Calculated properties

1. bare p(2x2) Si(100) slab with buckled Si–Si dimers, band of the N-C stretch of CH2 bonded to C and N (mixed with the N-C stretch of CH3 bonded to N; the higher in wavenumber of 2 such; 2 modes per cell) at the reacting site after the step Hf(NEtMe)4 → Hf(NEtMe)3* + NEtMe*, slab model with a cell area of 1.2 nm²: DFT-PBEsol (remark: the product may have lower forms) intensity-weighted mean harmonic frequency 1187 cm-1
2. amorphous SiO₂ with a surface OH density of 4.1 nm⁻², band of the bend of SiH bonded to two Cl and O (the lower in wavenumber of 2 such; one mode per cell) at the reacting site before the step O-SiHCl2* + H2O → O-SiHCl(OH)* + HCl (earlier: SiHCl3 binds at O-H and loses Cl as HCl), slab model with a cell area of 1.5 nm²: rev-vdW-DF2 (remark: such values missed their lab check in r2SCAN+rVV10; one small patch, and a learned potential made the glass) band position (harmonic approximation) 772 cm-1